Computed values

According to GGA-PBEsol, Sn (Cmcm) has a crystal density of 7.303 g cm⁻³, an average nearest-neighbor distance ⟨d_NN⟩ of 3.106 angstrom, a unit-cell parameter a of 4.397 angstrom, a unit cell dimension b of 4.448 angstrom, a c-axis length of 5.519 angstrom and an average distance from the Sn site to its 6 nearest neighbors of 3.120 angstrom. Experimentally, Sn (phase not stated) has a density of 7.3 g/cm³ (293 K, higher of two allotrope values).

At the r²SCAN level, CsCl-type AgCd (+1.5% biaxial strain in the (001) plane) shows a crystal density of 9.725 g cm⁻³, an average nearest-neighbor distance ⟨d_NN⟩ of 2.903 angstrom, a shortest center-to-vertex distance in the Cd coordination polyhedron of 2.903 angstrom, a d_max from Cd to its first coordination shell of 2.903 angstrom and a strain perpendicular to the (001) plane of -2.847 %.

According to GGA-PBEsol, HoIn₂O₄Cl (P4/mmm) has a crystal density of 6.674 g cm⁻³, an average nearest-neighbor distance ⟨d_NN⟩ of 2.289 angstrom, a unit-cell parameter a of 3.841 angstrom, a c-axis length of 8.333 angstrom and an average distance from the In site to its 4 nearest neighbors of 2.103 angstrom.

At the GGA-PBEsol level, UCu₂Ge₂ (P4/nmm) shows a crystal density of 10.42 g cm⁻³, an average nearest-neighbor distance ⟨d_NN⟩ of 2.505 angstrom, a unit-cell parameter a of 4.092 angstrom, a c-axis length of 9.716 angstrom and a mean distance between the Ge site and its first-shell neighbors of 2.400 angstrom.

At the r²SCAN level, Cu₆Hf₂TiAs₆ (P3̄1m) shows a crystal density of 8.232 g cm⁻³, an average nearest-neighbor distance ⟨d_NN⟩ of 2.459 angstrom, a unit-cell parameter a of 6.743 angstrom, a c-axis length of 6.329 angstrom and an average distance from the Ti site to its 6 nearest neighbors of 2.676 angstrom.

According to r²SCAN, Cr2TaNbC4 (R-3m) (R-3m order with 20% unlike pairs) has a crystal density of 8.719 g cm⁻³, an average nearest-neighbor distance ⟨d_NN⟩ of 2.152 angstrom, a unit-cell parameter a of 3.103 angstrom and a c-axis length of 58.36 angstrom.

According to r²SCAN, Sn5STe4 (R-3m) has a crystal density of 6.170 g cm⁻³, an average nearest-neighbor distance ⟨d_NN⟩ of 3.108 angstrom, a unit-cell parameter a of 4.429 angstrom, a c-axis length of 53.98 angstrom and an average distance from the Sn site to its 6 nearest neighbors of 3.129 angstrom.

According to r²SCAN, Nb₃InO₉ (P6mm) has a crystal density of 4.740 g cm⁻³, an average nearest-neighbor distance ⟨d_NN⟩ of 1.937 angstrom, a unit-cell parameter a of 7.368 angstrom, a c-axis length of 4.005 angstrom and an average distance from the Nb site to its 6 nearest neighbors of 1.989 angstrom.

According to GGA-PBEsol, Ir₂Sb₅O₁₂ (C2/m) has a crystal density of 7.944 g cm⁻³, an average nearest-neighbor distance ⟨d_NN⟩ of 2.043 angstrom, a unit-cell parameter a of 12.74 angstrom, a unit cell dimension b of 6.347 angstrom, a c-axis length of 6.563 angstrom and a lattice parameter β (conventional cell) of 110.9 degrees.

According to r²SCAN, TiTaO₄ (Pnc2) has a crystal density of 7.191 g cm⁻³ and an average nearest-neighbor distance ⟨d_NN⟩ of 1.954 angstrom.

At the r²SCAN level, ZrTaNi₂Ge₄ (P4mm) shows a crystal density of 9.160 g cm⁻³, an average nearest-neighbor distance ⟨d_NN⟩ of 2.532 angstrom, a unit-cell parameter a of 3.721 angstrom, a c-axis length of 8.903 angstrom and an average distance from the Ta site to its 12 nearest neighbors of 2.814 angstrom.

At the r²SCAN level, PtCo₂Ge₄ (R3̄m) shows a crystal density of 9.616 g cm⁻³, an average nearest-neighbor distance ⟨d_NN⟩ of 2.422 angstrom, a unit-cell parameter a of 3.740 angstrom, a c-axis length of 25.80 angstrom and an average distance from the Co site to its 8 nearest neighbors of 2.441 angstrom.

According to r²SCAN, Sc₃Ir₂Cd₃ (P6̄2m) has a crystal density of 9.157 g cm⁻³, an average nearest-neighbor distance ⟨d_NN⟩ of 2.822 angstrom, a unit-cell parameter a of 7.511 angstrom, a c-axis length of 3.179 angstrom and an average distance from the Cd site to its 12 nearest neighbors of 3.094 angstrom.

At the GGA-PBEsol level, Hg₂Mg₄SeTe₅ (P3m1) shows a crystal density of 5.167 g cm⁻³, an average nearest-neighbor distance ⟨d_NN⟩ of 2.741 angstrom, a unit-cell parameter a of 4.524 angstrom, a c-axis length of 22.03 angstrom and an average distance from the Mg site to its 4 nearest neighbors of 2.750 angstrom.

According to GGA-PBEsol, MoS₃ (P4̄2₁m) has a crystal density of 3.232 g cm⁻³, an average nearest-neighbor distance ⟨d_NN⟩ of 2.211 angstrom, a unit-cell parameter a of 9.139 angstrom, a c-axis length of 4.727 angstrom and a mean distance between the S site and its first-shell neighbors of 2.221 angstrom.

At the GGA-PBEsol level, Bi₄Sb₃Se (Pm) shows a crystal density of 8.721 g cm⁻³, an average nearest-neighbor distance ⟨d_NN⟩ of 3.024 angstrom, a unit-cell parameter a of 7.574 angstrom, a unit cell dimension b of 4.528 angstrom, a c-axis length of 7.602 angstrom and a lattice parameter β (conventional cell) of 110.8 degrees.